DFT results

[r2SCAN] Sc₂GaGe (Amm2): unscreened plasma energy of the conduction electrons = 3.63 eV, smallest principal Drude plasma energy ħω_p = 2.23 eV, lowest volume plasmon energy E_p = 15.17 eV, absorptance averaged over the solar spectrum in the opaque limit = 52 %, VLT (10 nm film) = 29 %, width of the hyperbolic frequency range = 0.00 eV
[r2SCAN] YScRh₂ (P4/mmm): unscreened plasma energy of the conduction electrons = 4.67 eV, lowest volume plasmon energy E_p = 11.42 eV, −ε_1/ε_2 at 633 nm = 0.49, absorptance averaged over the solar spectrum in the opaque limit = 41 %, VLT (10 nm film) = 47 %, width of the hyperbolic frequency range = 0.00 eV
[r2SCAN] MnAgAuAl (F4̄3m): unscreened plasma energy of the conduction electrons = 7.04 eV, lowest volume plasmon energy E_p = 12.20 eV, −ε_1/ε_2 at 633 nm = 1.1, absorptance averaged over the solar spectrum in the opaque limit = 34 %, VLT (10 nm film) = 48 %, mean imaginary dielectric constant ε₂ due to interband transitions at wavelengths of 800 to 2500 nm = 16
[r2SCAN] Zr₄Ru₂Rh (R3̄m): unscreened plasma energy of the conduction electrons = 4.42 eV, lowest volume plasmon energy E_p = 12.15 eV, absorptance averaged over the solar spectrum in the opaque limit = 44 %, VLT (10 nm film) = 26 %, width of the hyperbolic frequency range = 0.00 eV, mean imaginary dielectric constant ε₂ due to interband transitions at wavelengths of 800 to 2500 nm = 22